1. α-quartz SiO2 in P3221, No. 154, Zr_Si-F_i pair, energetically preferred configuration in each charge state: HSE06 hybrid DFT (remark: not checked against measurements) V_rel (q = -1, EF = VBM) 50.2 Å^3, ΔV_rel (q = -1, EF = EC) 33.4 Å^3, sensitivity of the defect formation energy to biaxial tensile strain in the (001) plane, charge state -1, electron chemical potential at the VBM -240 meV/%, strain sensitivity of the defect formation energy under [100] uniaxial tensile stress, signed minimum over orientations (q = -1, Fermi level at VBM) -161 meV/%, maximum strain derivative of the defect formation energy over orientations, uniaxial tension along [100], charge state -1, Fermi level at the VBM -71 meV/%
2. cubic BAs in F-43m, vanadium (V, which isn't a vacancy) on B's site, in its lowest form at each charge: DD-r2SCAN (remark: not checked against measurements) V_rel (q = -1, EF = VBM) 12.3 Å^3, ΔV_rel (q = -1, EF = EC) 13.3 Å^3, sensitivity of the defect formation energy to biaxial tensile strain in the (001) plane, charge state -1, electron chemical potential at the VBM -171 meV/%, strain sensitivity of the defect formation energy under [110] uniaxial tensile stress, signed minimum over orientations (q = -1, Fermi level at VBM) -86 meV/%, maximum strain derivative of the defect formation energy over orientations, uniaxial tension along [110], charge state -1, Fermi level at the VBM -82 meV/%
3. HfO2 in Pca21, F on O's site next to Sc on Hf's site, in its lowest form at each charge: DD-r2SCAN (remark: not checked against measurements) relaxation volume of the defect with charge 0 0.3 Å^3, strain derivative of the formation energy in charge state 0 under tensile biaxial strain in the (001) plane 10 meV/%, slope of defect formation energy vs. axial tensile strain, uniaxial stress in the [100] direction, q = 0 4 meV/%
4. 4H-SiC, Al_Si-O_C pair, energetically preferred configuration in each charge state: HSE06 hybrid DFT (remark: not checked against measurements) V_rel (q = -1, EF = VBM) 5.7 Å^3, ΔV_rel (q = -1, EF = EC) 5.3 Å^3, sensitivity of the defect formation energy to biaxial tensile strain in the (001) plane, charge state -1, electron chemical potential at the VBM -119 meV/%, strain sensitivity of the defect formation energy under [100] uniaxial tensile stress, signed minimum over orientations (q = -1, Fermi level at VBM) -130 meV/%, maximum strain derivative of the defect formation energy over orientations, uniaxial tension along [100], charge state -1, Fermi level at the VBM 14 meV/%
5. CaF2 in Fm-3m, Na on Ca's site next to Y on Ca's site, in its lowest form at each charge: HSE06 hybrid DFT (remark: not checked against measurements) V_rel (q = +1, EF = VBM) 2.4 Å^3, ΔV_rel (q = +1, EF = EC) 14.6 Å^3
6. diamond (C), Ge_C-C_i pair, energetically preferred configuration in each charge state: HSE06 hybrid DFT V_rel (q = -1, EF = VBM) 21.1 Å^3, ΔV_rel (q = -1, EF = EC) 20.2 Å^3, lower bound over defect orientations of the formation energy change per unit tensile biaxial strain in the (001) plane, charge -1, Fermi level at VBM -1303 meV/%, max. slope of formation energy vs. (001) biaxial tensile strain across orientational variants of the defect, q = -1, EF = VBM -658 meV/%, strain sensitivity of the defect formation energy under [110] uniaxial tensile stress, signed minimum over orientations (q = -1, Fermi level at VBM) -707 meV/%, maximum strain derivative of the defect formation energy over orientations, uniaxial tension along [110], charge state -1, Fermi level at the VBM -275 meV/%
7. wurtzite ZnO, Al_Zn-N_O pair, energetically preferred configuration in each charge state: HSEsol (remark: the pair may not be bound; not checked against measurements) V_rel (q = +1, EF = VBM) -0.6 Å^3, ΔV_rel (q = +1, EF = EC) 1.7 Å^3, sensitivity of the defect formation energy to biaxial tensile strain in the (001) plane, charge state +1, electron chemical potential at the VBM -50 meV/%, ∂E_form/∂ε for [100] uniaxial loading with free lateral relaxation, tensile strain positive, charge +1, Fermi energy at the VBM -14 meV/%
8. ZnTe in F-43m, No. 216, point defect Cu_Zn, energetically preferred configuration in each charge state: HSE06 hybrid DFT (remark: not checked against measurements) V_rel (q = -1, EF = VBM) -8.0 Å^3, ΔV_rel (q = -1, EF = EC) -25.5 Å^3, sensitivity of the defect formation energy to biaxial tensile strain in the (001) plane, charge state -1, electron chemical potential at the VBM 22 meV/%, ∂E_form/∂ε for [110] uniaxial loading with free lateral relaxation, tensile strain positive, charge -1, Fermi energy at the VBM 11 meV/%
9. cubic Y2O3 in Ia-3, Hf on Y's site next to a vacancy of Y, in its lowest form at each charge: r2SCAN meta-GGA (remark: not checked against measurements) V_rel (q = -2, EF = VBM) 2.0 Å^3, ΔV_rel (q = -2, EF = EC) -6.7 Å^3, lower bound over defect orientations of the formation energy change per unit tensile biaxial strain in the (001) plane, charge -2, Fermi level at VBM -50 meV/%, max. slope of formation energy vs. (001) biaxial tensile strain across orientational variants of the defect, q = -2, EF = VBM 9 meV/%, strain sensitivity of the defect formation energy under [110] uniaxial tensile stress, signed minimum over orientations (q = -2, Fermi level at VBM) -61 meV/%, maximum strain derivative of the defect formation energy over orientations, uniaxial tension along [110], charge state -2, Fermi level at the VBM 50 meV/%
10. periclase (MgO), B_Mg-Na_Mg pair, energetically preferred configuration in each charge state: r2SCAN meta-GGA (remark: not checked against measurements) V_rel (q = -1, EF = VBM) 6.7 Å^3, ΔV_rel (q = -1, EF = EC) -3.1 Å^3
11. rutile SnO2 in P42/mnm, No. 136, point defect Pd_Sn, energetically preferred configuration in each charge state: HSEsol (remark: not checked against measurements) V_rel (q = +1, EF = VBM) -5.2 Å^3, ΔV_rel (q = +1, EF = EC) 3.4 Å^3
12. ZrHfO4 in Pc, No. 7, F_O-Ti_Hf pair, atomically ordered alloy, global-minimum geometry for each charge state q: r2SCAN meta-GGA (remark: not checked against measurements) V_rel (q = -1, EF = VBM) 1.9 Å^3, ΔV_rel (q = -1, EF = EC) -0.1 Å^3
13. cubic Sc2O3 in Ia-3, No. 206, Al_Sc-V_O pair, energetically preferred configuration in each charge state: DD-r2SCAN (remark: not checked against measurements) V_rel (q = +2, EF = VBM) -5.3 Å^3, ΔV_rel (q = +2, EF = EC) -2.7 Å^3, lower bound over defect orientations of the formation energy change per unit tensile biaxial strain in the (001) plane, charge +2, Fermi level at VBM 57 meV/%, max. slope of formation energy vs. (001) biaxial tensile strain across orientational variants of the defect, q = +2, EF = VBM 81 meV/%, strain sensitivity of the defect formation energy under [110] uniaxial tensile stress, signed minimum over orientations (q = +2, Fermi level at VBM) -25 meV/%, maximum strain derivative of the defect formation energy over orientations, uniaxial tension along [110], charge state +2, Fermi level at the VBM 80 meV/%
14. zinc-blende InP in F-43m, Be on In's site next to a vacancy of P, in its lowest form at each charge: r2SCAN meta-GGA relaxation volume of the defect with charge 0 -29.6 Å^3, biaxial strain coefficient of the defect formation energy ((001) plane, tensile positive), lowest value over all orientations, charge state 0 96 meV/%, biaxial strain coefficient of the defect formation energy ((001) plane, tensile positive), highest value over all orientations, charge state 0 152 meV/%, strain derivative of the defect formation energy for uniaxial stress along [110] (tensile strain positive), charge state 0, minimum over defect orientations 19 meV/%, rate of change of the formation energy with uniaxial-stress tensile strain along [110], q = 0, highest value over orientations 131 meV/%
15. AlTi2C in P63/mmc, No. 194, bound He–vacancy pair, with the vacancy on the Ti site,, He coordinated by 3 Ti, one Al displaced from its lattice site onto the Ti sublattice: r2SCAN meta-GGA (remark: rough, from a coarse k-mesh) relaxation volume ΔV_rel -1.4 Å^3
16. Ni2Al3 in P-3m1, S trapped at a vacancy of Ni, S next to 7 Al: r2SCAN meta-GGA (remark: rough, from a coarse k-mesh) relaxation volume ΔV_rel 9.6 Å^3
17. diamond cubic Si in Fd-3m, No. 227, Pt_Si-O_i pair, energetically preferred configuration in each charge state: DD-r2SCAN relaxation volume of the defect with charge 0 9.6 Å^3, biaxial strain coefficient of the defect formation energy ((001) plane, tensile positive), lowest value over all orientations, charge state 0 -142 meV/%, biaxial strain coefficient of the defect formation energy ((001) plane, tensile positive), highest value over all orientations, charge state 0 60 meV/%, strain derivative of the defect formation energy for uniaxial stress along [110] (tensile strain positive), charge state 0, minimum over defect orientations -148 meV/%, rate of change of the formation energy with uniaxial-stress tensile strain along [110], q = 0, highest value over orientations 84 meV/%
18. α-Al2O3, Hf_Al-O_i pair, energetically preferred configuration in each charge state: HSE06 hybrid DFT (remark: not checked against measurements) V_rel (q = +1, EF = VBM) 19.3 Å^3, ΔV_rel (q = +1, EF = EC) 27.5 Å^3, sensitivity of the defect formation energy to biaxial tensile strain in the (001) plane, charge state +1, electron chemical potential at the VBM -450 meV/%, strain sensitivity of the defect formation energy under [100] uniaxial tensile stress, signed minimum over orientations (q = +1, Fermi level at VBM) -293 meV/%, maximum strain derivative of the defect formation energy over orientations, uniaxial tension along [100], charge state +1, Fermi level at the VBM -41 meV/%
19. Au in Fm-3m, Zr on Au's site: DFT (PBEsol) (remark: this method missed its lab check) relaxation volume ΔV_rel 3.6 Å^3, dE_f/dε for biaxial strain in the (111) plane, tension positive -24 meV/%, ∂E_form/∂ε for [100] uniaxial loading with free lateral relaxation, tensile strain positive -3 meV/%
20. zincblende GaAs, Ga_As-V_As pair, energetically preferred configuration in each charge state: r2SCAN meta-GGA relaxation volume of the defect with charge 0 -7.9 Å^3, biaxial strain coefficient of the defect formation energy ((001) plane, tensile positive), lowest value over all orientations, charge state 0 33 meV/%, biaxial strain coefficient of the defect formation energy ((001) plane, tensile positive), highest value over all orientations, charge state 0 56 meV/%, strain derivative of the defect formation energy for uniaxial stress along [110] (tensile strain positive), charge state 0, minimum over defect orientations -45 meV/%, rate of change of the formation energy with uniaxial-stress tensile strain along [110], q = 0, highest value over orientations 100 meV/%
21. rhombohedral AlLaO3, point defect As_i, lowest-energy structure on the migration pathway: HSE06 hybrid DFT (remark: rough, as the host's stress is far from linear; depends on the cell's size; a rival form or path lies close; not checked against measurements) V_rel (q = -1, EF = VBM) 34.2 Å^3, ΔV_rel (q = -1, EF = EC) 35.6 Å^3
22. cubic In2O3, N_O-Si_In pair, energetically preferred configuration in each charge state: r2SCAN meta-GGA (remark: not checked against measurements) V_rel (q = +3, EF = VBM) 0.3 Å^3, ΔV_rel (q = +3, EF = EC) 16.5 Å^3
23. cubic BN, C_B-C_N pair, energetically preferred configuration in each charge state: HSE06 hybrid DFT (remark: not checked against measurements) V_rel (q = +1, EF = VBM) 0.6 Å^3, ΔV_rel (q = +1, EF = EC) 1.2 Å^3, lower bound over defect orientations of the formation energy change per unit tensile biaxial strain in the (001) plane, charge +1, Fermi level at VBM -59 meV/%, max. slope of formation energy vs. (001) biaxial tensile strain across orientational variants of the defect, q = +1, EF = VBM -8 meV/%, strain sensitivity of the defect formation energy under [110] uniaxial tensile stress, signed minimum over orientations (q = +1, Fermi level at VBM) -31 meV/%, maximum strain derivative of the defect formation energy over orientations, uniaxial tension along [110], charge state +1, Fermi level at the VBM 10 meV/%
24. CuAu-I ordered InGaAs2 in P-4m2, Fe on Ga's site, an ordered alloy, in its lowest form at each charge: DD-r2SCAN (remark: not checked against measurements) relaxation volume of the defect with charge 0 -1.1 Å^3, strain derivative of the formation energy in charge state 0 under tensile biaxial strain in the (001) plane -5 meV/%, dE_f/dε for uniaxial stress along tetragonal [100], tension positive, charge state 0 -2 meV/%
25. Co in Fm-3m, No. 225, point defect Ar_i, FM, alternative low-energy site, kick-out configuration with Ar on an Co site and the displaced Co pushed out, Ar with 13 Co neighbours, host Co off their lattice positions, 0.08 Å from the closest ideal Co site: RPBE (remark: rough, from a coarse k-mesh) relaxation volume ΔV_rel 31.3 Å^3
26. alpha-quartz GeO2 in P3121, Hf on Ge's site next to a vacancy of O, in its lowest form at each charge: HSE06 hybrid DFT (remark: energies and stresses disagree on it; not checked against measurements) V_rel (q = +2, EF = VBM) 2.5 Å^3, ΔV_rel (q = +2, EF = EC) 20.5 Å^3
27. zincblende CdTe, point defect V_Cd, energetically preferred configuration in each charge state: DD-r2SCAN (remark: not checked against measurements) relaxation volume of the defect with charge 0 -7.7 Å^3, biaxial strain coefficient of the defect formation energy ((001) plane, tensile positive), lowest value over all orientations, charge state 0 -14 meV/%, biaxial strain coefficient of the defect formation energy ((001) plane, tensile positive), highest value over all orientations, charge state 0 68 meV/%, strain derivative of the defect formation energy for uniaxial stress along [110] (tensile strain positive), charge state 0, minimum over defect orientations -7 meV/%, rate of change of the formation energy with uniaxial-stress tensile strain along [110], q = 0, highest value over orientations 53 meV/%
28. diamond-cubic Ge in Fd-3m, No. 227, Sn_Ge-V_Ge pair, energetically preferred configuration in each charge state: DD-r2SCAN V_rel (q = -2, EF = VBM) -14.1 Å^3, ΔV_rel (q = -2, EF = EC) -29.6 Å^3, sensitivity of the defect formation energy to biaxial tensile strain in the (001) plane, charge state -2, electron chemical potential at the VBM 85 meV/%, strain sensitivity of the defect formation energy under [110] uniaxial tensile stress, signed minimum over orientations (q = -2, Fermi level at VBM) -33 meV/%, maximum strain derivative of the defect formation energy over orientations, uniaxial tension along [110], charge state -2, Fermi level at the VBM 116 meV/%
29. body-centered cubic Ta, Zr_Ta-V_Ta pair, lowest-energy structure on the migration pathway: DFT (PBEsol) (remark: this method missed its lab check) relaxation volume ΔV_rel -4.4 Å^3
30. zincblende GaP in F-43m, No. 216, point defect Ni_Ga, energetically preferred configuration in each charge state: r2SCAN meta-GGA (remark: not checked against measurements) V_rel (q = -1, EF = VBM) -6.7 Å^3, ΔV_rel (q = -1, EF = EC) -3.6 Å^3, sensitivity of the defect formation energy to biaxial tensile strain in the (001) plane, charge state -1, electron chemical potential at the VBM 42 meV/%, strain sensitivity of the defect formation energy under [110] uniaxial tensile stress, signed minimum over orientations (q = -1, Fermi level at VBM) 3 meV/%, maximum strain derivative of the defect formation energy over orientations, uniaxial tension along [110], charge state -1, Fermi level at the VBM 38 meV/%
31. wurtzite BeO in P63mc, No. 186, point defect Li_i, lowest-energy structure on the migration pathway: DFT (PBEsol) (remark: not checked against measurements) V_rel (q = +1, EF = VBM) 5.2 Å^3, ΔV_rel (q = +1, EF = EC) 12.9 Å^3
32. ZrSiO4 in I41/amd, F on O's site next to N on O's site, in its lowest form at each charge: DD-r2SCAN (remark: not checked against measurements) V_rel (q = +1, EF = VBM) 3.8 Å^3, ΔV_rel (q = +1, EF = EC) 8.1 Å^3